Q: What does ωB97X-D3(BJ) give for the addition reaction OsO₄ + SiH₂Cl₂ → OsO₃(SiH₂ClO)Cl in the gas phase?
A: The Hirshfeld charge on Os in the product is 0.92 e and the Hirshfeld charge on Si in the product is 0.37 e.